Simulation summary

formula & symmetry & system & method & IP [eV] \\
\hline
InAlPSb & #156 & (11$\bar{2}$0) facet, 4.2 Å thick film & HSE06@PBE & 5.77 \\
Pb$_{2}$CdO$_{2}$Cl$_{2}$ & #12 & sheet, 2L & optB88-vdW & 5.91 \\
UPb$_{2}$TeO$_{8}$ & #14 & (001) facet, 4.0 Å thick film & HISS & 7.17 \\
Pb$_{4}$O$_{2}$SBr$_{2}$ & #12 & sheet, 2L & vdW-DF-cx & 5.47 \\
InSbTe$_{3}$ & #62 & sheet, 2L & BEEF-vdW & 5.15 \\
CdHg$_{2}$SSe$_{2}$ & #36 & (100) facet, 19.2 Å thick film & HISS & 6.38 \\
CsRb$_{4}$F$_{5}$ & #12 & (100) facet, 11.6 Å thick film & GGA-PBEsol & 5.16 \\
CdSn4Se5 & I4/m & (100) surface, 9.3 Å film & HISS & 4.77 \\
Hf3S4Se2 & - & sheet & TM & 6.13 \\
Rb2CdO2 & Pbcn & (001) surface, 9.4 Å film & GGA-PBEsol & 3.22 \\
RaF2 & Fm-3m & (311) surface, 9.5 Å film & r²SCAN+SOC & 6.10 \\
Tl$_{5}$Br$_{4}$I & #12 & (100) facet, 6.8 Å thick film & AM05 & 5.27 \\